Simulation summary

| formula | symmetry | functional | result |
|---|---|---|---|
| TlReOBr4 | C2/m | r2SCAN+rVV10 | DOS at E_F with SOC 0.09 per eV per atom |
| AuEr | Pm-3m, cubic | DFT (r2SCAN) | bulk modulus B_0 103 GPa |
| C10H8CoN14 | C2/c, monoclinic | r2SCAN+rVV10 | bulk modulus B_0 24 GPa |
| Cs2Rb5O2Br3 | I4/mmm | r2SCAN+rVV10 | average partial charge on cesium by Bader partitioning 0.79 e; average partial charge on rubidium by Bader partitioning 0.79 e; average partial charge on oxygen by Bader partitioning -1.50 e; average partial charge on bromine by Bader partitioning -0.84 e |